First-principles data

1. HCOOH on an initially clean (110) surface of In₀.₅Ga₀.₅As, coverage 0.69 × 10¹⁴ cm⁻², molecular state: r2SCAN+rVV10 (remark: the alloy is an ordered stand-in) shortest O-Ga bond length between adsorbate and surface 2.07 Å, largest change in carbon-oxygen bond length on adsorption -0.044 Å, largest change in oxygen-hydrogen bond length on adsorption 0.031 Å, largest change in carbon-hydrogen bond length on adsorption -0.004 Å